DFT results

Al2Ga3N3As2 [C2, monoclinic], -3% biaxial strain in the (001) plane by DFT-PBEsol -> effective mass of electrons 0.31 m_e
intermetallic CaLaAlSn [Amm2, orthorhombic] by DFT-r2SCAN -> volumetric mass density 4.449 g/cm³, avg. NN distance r_NN 3.053 Å, length of lattice vector a 4.384 Å, b-axis lattice constant 4.770 Å, cell parameter along the c axis 11.59 Å, mean distance d_avg of the 2 nearest atoms from the Al site 2.800 Å